DFT results

Within HSE06+D3(BJ), C$_8$H$_{14}$O$_4$ (space group No. 1) (-0.5% biaxial strain in the (010) plane) (remark: doubtful: the cell may not be fully relaxed) is found to have a computed minimum direct band gap of 6.892 eV and a direction-averaged hole mass m$_h$ (harmonic mean) of 3.189 m0.